Q: What does DFT-PBEsol give for Al3GaHg2Se4Te4 [C2]?
A: The formation energy is -0.47 eV per atom.

Q: What does DFT (LDA) give for AlTaTiW [P4mm] (remark: doubtful: it includes the strain energy of another functional's geometry)?
A: The formation energy is -0.21 eV per atom.

Q: What does PET-OMat-S (machine-learned potential) give for Au3In4Sn2 [I-4m2]?
A: The formation energy is -0.21 eV per atom.

Q: What does DFT-HSE06 give for Cu6HfZr [R-3] (remark: doubtful: it includes the strain energy of another functional's geometry)?
A: The formation energy is -0.05 eV per atom.

Task: estimate the DFT-HSE06 result for PSbSr2Zn [Ima2].
Answer: formation energy -0.96 eV per atom

Q: What does optPBE-vdW give for InSn [P-6m2] (remark: doubtful: it includes the strain energy of another functional's geometry)?
A: The formation energy is 0.08 eV per atom.

Task: estimate the DFT-HSE06 result for CoNi [R-3m] (remark: doubtful: it includes the strain energy of another functional's geometry).
Answer: formation energy -0.01 eV per atom

Task: estimate the DFT-r2SCAN result for Bi2Sb4Se4Te5 [Cm] (remark: doubtful: it includes the strain energy of another functional's geometry).
Answer: formation energy -0.23 eV per atom

Q: What does PET-MAD-S 1.6 (machine-learned potential) give for GeMo2Rh12Sn [I4/mmm]?
A: The formation energy is -0.29 eV per atom.

Task: estimate the DFT-r2SCAN result for Mo2PdV3 [P4/mmm].
Answer: formation energy -0.12 eV per atom

Task: estimate the DFT-r2SCAN result for CaY2Te3 [P-3m1].
Answer: formation energy -1.67 eV per atom

Q: What does DFT-PBEsol give for Ag4AlCu3 [R3m]?
A: The formation energy is 0.05 eV per atom.

Task: estimate the DFT-r2SCAN result for AlGaSSeTe [Cc].
Answer: formation energy -0.80 eV per atom

Task: estimate the GAM result for a free-standing 2D crystal of Bi2MgTe4 [R-3m] (layer count 1) (remark: doubtful: it includes the strain energy of another functional's geometry).
Answer: formation energy -0.15 eV per atom

Task: estimate the r2SCAN+rVV10 result for CrFe2Pd8 [C2/m] (remark: not the ground state; doubtful: it includes the strain energy of another functional's geometry).
Answer: formation energy -0.13 eV per atom

Q: What does PET-OMat-S (machine-learned potential) give for Sc2CuGa2 [P4/mbm]?
A: The formation energy is -0.49 eV per atom.